CrPSe3 in P21/m was studied in r²SCAN+rVV10, where its computed 1L band gap equals 0.52 eV and its computed monolayer minimum same-spin direct bandgap equals 0.62 eV.

The Sc_Hf-Sc_Hf complex in monoclinic hafnia was studied in PBE0, where its binding energy of the complex (Sc_Hf[0] + Sc_Hf[0] ⇌ (Sc_Hf-Sc_Hf)[0], energy cost of separating the pair) equals 1.21 eV and its binding energy of the complex (Sc_Hf[-1] + Sc_Hf[-1] ⇌ (Sc_Hf-Sc_Hf)[-2], energy cost of separating the pair) equals -0.18 eV.

Within r²SCAN+rVV10, CuMoTeO6 in P21212 is found to have a formation enthalpy of -1.5 eV atom⁻¹.

Within r²SCAN+rVV10 with HSE06 band edges, the Bi_Te defect in bismuth telluroiodide in P21/m (remark: further charges may be stable) is found to have a ZPL of the conduction-band-to-defect transition (initial charge state 0) of 1.12 eV, a lattice reorganization energy λ (e⁻ capture, initial q = 0) of 0.20 eV, a mean energy of the phonons coupled to electron capture by a center of charge 0 of 11 meV, a lower-bound estimate of the Huang–Rhys parameter S for electron trapping in charge state 0 of 17.8, a classical electron capture barrier for charge state 0 of 1.02 eV and an E_em (radiative e⁻ capture, initial charge 0) of 0.91 eV.

Within DFT (r2SCAN), an Y2CoRu3(10-11) slab in R-3m (terminated by a half-occupied layer of Ru, with Y beneath) is found to have a magnetization integrated within the sphere around each topmost Co atom of 1.77 μB.

Y on Ca's site in Ca2Ge in Pnma (site 4c at 0.15 0.25 0.58, in the growth that favours it most) was studied in r²SCAN with HSE06 band edges, where its formation energy at the VBM for charge state +1 equals -0.35 eV and its formation energy at the VBM for charge state 0 equals 0.38 eV.

Within r²SCAN with HSE06 band edges, the F_O defect in AgSnO(PO4) in C2/c (Wyckoff position 4e at (0, 0.08, 0.25), chemical potentials fixed by the host's decomposition products) is found to have a formation energy at the VBM for charge state +1 of -0.69 eV and a formation energy at the VBM for charge state -1 of 4.81 eV.

Within hybrid DFT (HSE06), the Be_Ga-As_N complex in wurtzite gallium nitride (remark: As_N–Be_Ga can rearrange into a lower defect) is found to have a binding energy of the complex (E_F = E_v + E_g/2, energy cost of separating the pair) of 0.51 eV, a binding energy of the complex (n-type limit, E_F = E_c, energy cost of separating the pair) of 0.51 eV and a binding energy of the complex (neutral defects, energy cost of separating the pair) of 1.49 eV.

Within r²SCAN with HSE06 band edges, the C_N defect in GaAl2N3 in Cm (under growth conditions most conducive to the defect, on the 2a site at (0.85, 0, 0.82)) is found to have a formation energy with the Fermi level at midgap of 2.20 eV.

Within r²SCAN with HSE06 band edges, Li on Ca's site in Ca3TeO6 in P21/c (site 2a at 0 0 0, in the growth that favours it most) (remark: further charges may be stable) is found to have a formation energy at the VBM for charge state +1 of 1.72 eV, a formation energy at the VBM for charge state 0 of 1.48 eV and a formation energy at the VBM for charge state -1 of 2.72 eV.

The Fe_Sn defect in 4H-tin disulfide (defect formation energy minimized over growth conditions) was studied in r²SCAN+rVV10 with HSE06 band edges, where its formation energy with the Fermi level at midgap equals 1.16 eV.

Within DFT (r2SCAN), an Y3MgRuIr2Zn2(031) slab in Amm2 (terminated by a half-occupied layer of Zn, with MgZn beneath) is found to have a WF of 4.0 eV.

The V_Ag defect in Ag2CdSiSe3S in Cm (defect formation energy minimized over growth conditions) was studied in r²SCAN+rVV10 with HSE06 band edges, where its formation energy with the Fermi level at midgap equals -0.09 eV.

Within r²SCAN+rVV10, a TlAgTe(100) slab in Pnma (Te-terminated, with Ag beneath) is found to have a perpendicular relaxation of the outermost tellurium atoms away from the slab's central plane of 0.27 Å.

a B-type scandia(100) slab (terminated by a half-occupied layer of O, with ScO beneath, from the bulk band edges) was studied in hybrid DFT (HSE06), where its valence band maximum below the vacuum level equals 7.8 eV.

an Ag3Ga2AlSe6(103) slab in I-4 (terminated by 3 Se, with GaAl2 beneath, from the bulk band edges) was studied in DFT (r2SCAN), where its conduction band minimum below the vacuum level equals 4.7 eV.

Within DFT (r2SCAN), a CaSi(PO4)2(11-2) slab in C2/m (O-terminated, with O beneath, from the bulk band edges) is found to have a valence band maximum below the vacuum level of 8.1 eV.

Within DFT (r2SCAN), a dilute Ba solute in ScZrMo4 in F-43m (remark: it replaces Zr) is found to have a ΔH_sol at saturation of 4.14 eV and a ΔV of 8.6 Å³ per solute atom.

FeNbTe2 in P21/c was studied in r²SCAN+rVV10, where its monolayer total magnetic moment equals 2 μB per formula unit, its layer thickness between outermost atomic planes equals 4.55 Å, its interlayer distance in the bulk crystal equals 7.39 Å and its nearest atom-pair distance across the interlayer gap equals 3.94 Å.

Cu on Zn's site next to interstitial H in wurtzite ZnO in P63mc was studied in DFT (r2SCAN), where its binding energy of the complex (Cu_Zn[0] + H_i[+1] ⇌ (Cu_Zn-H_i)[+1], energy cost of separating the pair) equals 0.62 eV.

A self-trapped hole in Ga2GeO5 in Cmcm was studied in DFT (r2SCAN), where its polaron self-trapping energy equals 0.74 eV, its trap level above the valence band edge equals 2.14 eV, its structural distortion energy ΔE_dist equals 1.40 eV and its activation energy for hopping equals 0.28 eV.

Within r²SCAN with HSE06 band edges, the Fe_Hf defect in ordered Hf0.75Zr0.25O2 in P1 (Wyckoff position 1a (0.53, 0.5, 0.94)) is found to have a transition level ε(0/+1) measured from the VBM of 1.16 eV, a transition level ε(0/+1) measured down from the CBM of 4.62 eV, a transition level ε(-1/0) measured from the VBM of 1.36 eV, a transition level ε(-1/0) measured down from the CBM of 4.42 eV, a transition level ε(-2/-1) measured from the VBM of 3.56 eV and a transition level ε(-2/-1) measured down from the CBM of 2.22 eV.

The La_Ca defect in double perovskite tricalcium tungstate (Wyckoff position 4e at (0.23, 0.06, 0.74)) was studied in hybrid DFT (HSE06) (remark: further charges may be stable), where its transition level ε(0/+1) measured from the VBM equals 4.24 eV and its transition level ε(0/+1) measured down from the CBM equals 0.50 eV.

a lutetium thiophosphate(100) slab in P21/c (S-terminated, with S and S beneath, from the bulk band edges) was studied in r²SCAN+rVV10, where its conduction band minimum below the vacuum level equals 4.3 eV.

N on O's site in Ba2Bi2O5 in P21/c (site 2a at 0 0 0) was studied in r²SCAN with HSE06 band edges (remark: further charges may be stable), where its transition level ε(-1/+3) measured from the VBM equals 1.32 eV and its transition level ε(-1/+3) measured down from the CBM equals 1.61 eV.

N on O's site in HfSiO4 in I41/amd was studied in PBE0, where its metastable transition level ε(+3/+4) measured from the VBM equals 1.65 eV and its metastable transition level ε(+2/+3) measured from the VBM equals 1.00 eV.

a Ba3HfSn2O9(01-11) slab in P-3m1 (HfSn2O6-terminated, with Ba3O3 beneath, from the bulk band edges) was studied in hybrid DFT (HSE06), where its conduction band minimum below the vacuum level equals 2.4 eV.

Within DFT (r2SCAN), the (100) surface of HfTiCu2Sn4 in P4mm (ending in HfCuSn2 over TiCuSn2) is found to have a WF of 4.3 eV.

Vanadium substituting for Zn in Y2ZnS4 in Pnma was studied in r²SCAN with HSE06 band edges (remark: further charges may be stable), where its emission linewidth at room temperature for hole capture by the 0 charge state equals 0.44 eV.

a Zr8Pd3Zn(001) slab in P4/mmm (Zn-terminated, with Zr beneath) was studied in DFT (r2SCAN), where its WF equals 4.0 eV.

Within DFT (r2SCAN), the (211) surface of La5Ru3Al2 in I213 (ending in La over 2 La) is found to have a WF of 2.6 eV.

Within DFT (r2SCAN), a SrHf4(AsO4)6(10-14) slab in R-3 (O-terminated, with Hf2O2 beneath) is found to have a perpendicular relaxation of the outermost oxygen atoms away from the slab's central plane of -0.02 Å.